Formula  Symmetry  Functional  Remark  Longitudinal speed of sound in a polycrystal [km/s]  Transverse speed of sound in a polycrystal [km/s]  Elastic Debye temperature [K]  experimental value
antiperovskite Ca<sub>3</sub>PbO  -  MACE-MPA-0 (machine-learned potential)  -  4.706  2.882  330.1  -
cubic Ge<sub>3</sub>As<sub>4</sub>  P-43m, cubic  PBE+D3(BJ)  -  4.229  2.419  281.7  -
SnGeSi14  Cm  PET-OMat-S (machine-learned potential)  -  7.309  4.371  518.6  -
Sn2SiGe3  Cm  PET-MAD-S 1.6 (machine-learned potential)  -  4.364  2.453  273.2  -
orthorhombic Ga<sub>2</sub>AlP<sub>2</sub>As  Imm2, orthorhombic  PBEsol  -  5.997  3.448  413.1  -
KTl2Bi3S6  C2/m  PBEsol  doubtful: it relaxed to a cell whose proportions differ from the given one's by over 8%  3.426  1.913  213.2  -
zinc-blende GaAs  F-43m  MACE-MPA-0 (machine-learned potential)  -  4.630  2.557  295.6  longitudinal speed of sound = 5.24 km/s, transverse speed of sound = 3.35 km/s (300 K), Debye temperature = 344 K (cubic)
K2AlInTe4  I-42m  r2SCAN  -  2.863  1.677  170.8  -